Q: What does DD-RSH-CAM give for a Se-for-C substitution in monoclinic boron carbide (B4C) in Cm, no. 8 (on the 2a site with 6 B neighbours at a mean 1.74 Å)?
A: The distance from the Se atom to its nearest neighbour, B (charge +2) is 1.89 Å, the displacement of the Se atom from the lattice site (charge +2) is 0.16 Å, the distance from the Se atom to its nearest neighbour, B (charge 0) is 1.87 Å, the displacement of the Se atom from the lattice site (charge 0) is 0.57 Å, the distance from the Se atom to its nearest neighbour, B (charge -2) is 1.91 Å and the displacement of the Se atom from the lattice site (charge -2) is 0.77 Å.